{"compound": "InP", "space_group": "F-43m", "system": "recoiling In atom, bonded to 4 P, 144-atom cell at 0 K, kicked along [-1 -0.72 0.65], 11° from pointing at a bonded neighbour, on a line that passes 0.5 Å from the P atom 2.5 Å ahead", "method": "r²SCAN molecular dynamics", "remark": "not checked against measurements", "E_stored (relaxed defects, E_PKA = 17.2 eV) [eV]": 6.05}
{"compound": "MoS2", "system": "primary knock-on molybdenum atom, 2H, bonded to 6 S, 150 atoms at 0 K, r2SCAN+rVV10 lattice, kick [-1 0.73 0.27 -0.02], 55° off bond, 0.8 Å impact parameter with the Mo atom 3.1 Å ahead, one run after a 42.8 eV kick", "method": "RPBE on r²SCAN geometries", "remark": "not checked against measurements; run without spin, though a magnetic state lies lower", "E_stored (relaxed defect configuration) [eV]": 8.94}
{"compound": "GaSb", "space_group": "F-43m", "system": "primary knock-on gallium atom, T = 0 K, N = 144 atoms, CN = 4 (Sb), PKA direction [1 1 0.17], 28° off the PKA→Sb bond vector, impact parameter b = 0.5 Å to Ga 4.3 Å ahead", "method": "r²SCAN molecular dynamics", "remark": "not checked against measurements", "E_stored (relaxed defects, E_PKA = 11.9 eV) [eV]": 4.66}
{"compound": "InGaAs2", "system": "recoiling Ga atom, CuAu-ordered zinc blende structure, bonded to 4 As, 144-atom cell at 0 K, kicked about 3° off [111], 5° from pointing at a bonded neighbour, on a line that passes 0.2 Å from the As atom 2.5 Å ahead", "method": "r²SCAN molecular dynamics", "remark": "not checked against measurements", "E_stored (relaxed defects, E_PKA = 13.1 eV) [eV]": 3.52, "E_stored (relaxed defects, E_PKA = 14.3 eV) [eV]": 2.74, "E_stored (relaxed defects, E_PKA = 15.7 eV) [eV]": 5.38, "E_stored (relaxed defects, E_PKA = 17.2 eV) [eV]": 5.51}
{"compound": "AlAs", "space_group": "F-43m", "system": "recoiling Al atom, bonded to 4 As, 144-atom cell at 0 K, kicked along [-1 0.15 0.55], 46° from pointing at a bonded neighbour, on a line that passes 1.1 Å from the As atom 4.6 Å ahead, one trajectory after a recoil of 29.7 eV", "method": "HSE06 on r²SCAN geometries", "remark": "not checked against measurements", "E_stored (relaxed defect configuration) [eV]": 11.68}
{"compound": "SiC", "space_group": "P63mc", "system": "recoiling C atom, 4H polytype, on one of the polytype's inequivalent sites, bonded to 4 Si, 192-atom cell at 0 K, kicked along [0.45 0.55 -1 0.12], 26° from pointing at a bonded neighbour, on a line that passes 0.8 Å from the C atom 3.0 Å ahead, one trajectory after a recoil of 51.4 eV", "method": "DFT (r2SCAN)", "remark": "not checked against measurements", "E_stored (relaxed defect configuration) [eV]": 9.23}